First-principles data

Calculations on HfO$_{2}$ in the polar orthorhombic Pca2₁ phase with Al on 12.5% of the cation sublattice, layered by filling adjacent cation planes ⊥ b in turn, and charge-compensating vacancies on 3.12% of O sites (uniform P → −P switching, polar ↔ spacer layer conversion, unstressed Hf$_{28}$Al$_{4}$O$_{62}$ cell) with PBEsol (remark: not checked against measurements; includes an atom's hop to another site; another path to the same state is lower) yield an energy barrier to polarisation reversal, ΔE$_{b}$ of 83.3 meV per formula unit.